Computed values

Calculations on CaLa2Sn5 in Cmcm with r²SCAN yield a (ρλ)_max (worst transport axis) of 38.4 ×10⁻¹⁶ Ω m².